Calculated properties

We ran MACE-MPA-0 (machine-learned potential) on the (010) surface plane of orthorhombic InGa2Sb3 in C222_1, orthorhombic (t_film = 9.4 Å) (remark: doubtful: the cells may differ in a second way, such as a distortion that only some of them made, so their differences needn't come from the stated change) and found that its surface energy is 0.20 J/m².

When the (110) surface plane of tetragonal MoPd8 in I4/mmm, tetragonal (t_film = 11.6 Å) is calculated with SevenNet-0 (machine-learned potential), the surface energy is 1.16 J/m².

We ran r2SCAN meta-GGA on the (11-20) surface plane of trigonal CuSnSb in P3m1, trigonal (t_film = 4.0 Å) and found that its surface energy is 0.48 J/m².

When the (110) surface plane of tetragonal Fe4Pt4Ni in I4/mmm, tetragonal (t_film = 11.4 Å) is calculated with r2SCAN meta-GGA (remark: doubtful: it includes the strain energy of another functional's geometry), the surface energy is 2.17 J/m².

When the (10-10) surface plane of hexagonal Sc3PdAl3Si2 in P-62m, hexagonal (t_film = 11.4 Å) is calculated with PET-OMAD-S (machine-learned potential), the surface energy is 1.53 J/m².

When the (11-20) surface plane of rhombohedral Sc4Ru2ZnGa in R-3m, rhombohedral (t_film = 4.6 Å) is calculated with r2SCAN meta-GGA, the surface energy is 1.43 J/m².

When the (10-11) surface plane of trigonal SrOs2O6 in P-31m, trigonal (t_film = 10.2 Å) is calculated with r2SCAN meta-GGA, the surface energy is 0.77 J/m².

We ran MACE-MPA-0 (machine-learned potential) on the (11-20) surface plane of rhombohedral CoPdNi3 in R3m, rhombohedral (t_film = 6.3 Å) and found that its surface energy is 2.08 J/m².

When the (11-20) surface plane of rhombohedral Mg2SeTe in R3m, rhombohedral (t_film = 10.9 Å) is calculated with r2SCAN meta-GGA, the surface energy is 0.41 J/m².

When the (101) surface plane of tetragonal La4YSn3 in I4/mcm, tetragonal (t_film = 8.3 Å) is calculated with HSE06 hybrid DFT (remark: doubtful: it includes the strain energy of another functional's geometry), the surface energy is 0.90 J/m².

We ran HSE06 hybrid DFT on the (110) surface plane of orthorhombic PbSn2S2Se in Cmc2_1, orthorhombic (t_film = 5.7 Å) and found that its surface energy is 0.03 J/m².

We ran SOGGA on the (100) surface plane of tetragonal BaMn2Ge2 in I4/mmm, tetragonal (t_film = 4.0 Å) (remark: doubtful: it includes the strain energy of another functional's geometry) and found that its surface energy is 1.30 J/m².

When the (10-11) surface plane of rhombohedral Co2Sb3 in R-3c, rhombohedral (t_film = 10.5 Å) is calculated with r2SCAN meta-GGA, the surface energy is 1.21 J/m².

We ran r²SCAN+D3(BJ)-ATM on the (010) surface plane of monoclinic Sc3NO3 in P2_1/m, monoclinic (t_film = 7.8 Å) and found that its surface energy is 2.27 J/m².

We ran HSE06 hybrid DFT on the (100) surface plane of tetragonal FeIr2Pt in I-4m2, tetragonal (t_film = 3.8 Å) (remark: doubtful: it includes the strain energy of another functional's geometry) and found that its surface energy is 2.41 J/m².

When the (100) surface plane of tetragonal Y2Pt2In in P4/mbm, tetragonal (t_film = 7.7 Å) is calculated with SCAN+rVV10 (remark: doubtful: it includes the strain energy of another functional's geometry), the surface energy is 1.70 J/m².